SbBO3 in P212121
functional: r2SCAN+rVV10
magnetization M: 0.00 μ_B/atom

MoLuO4Cl in P-1
functional: DFT (r2SCAN)
ρ: 5.25 g/cm^3
energy above the lowest-energy combination of other phases: -19 meV/atom
E_coh: 5.93 eV/atom

LaSrF5 in P4/mmm
functional: hybrid DFT (HSE06)
calculated band gap Eg: 7.49 eV

RhVO4 in Cmcm
functional: r2SCAN+U
magnetization M: 0.00 μ_B/atom

La3RhAu4Zn in Amm2, no spin
functional: DFT (r2SCAN)
mean atomic volume: 23.8 Å³ per atom

Au3NaRb2As2 in P21/m
functional: r2SCAN+rVV10
magnetization M: 0.00 μ_B/atom

ordered CuBr1.5Cl0.5 in P1
functional: optB86b-vdW
E_form: -0.40 eV/atom

Fe2Sr3O4Cl2 in I4/mmm
functional: DFT (PBE)
ρ: 4.67 g/cm^3
energy above the lowest-energy combination of other phases: 90 meV/atom
E_coh: 4.81 eV/atom
DOS(EF): 0.27 per eV per atom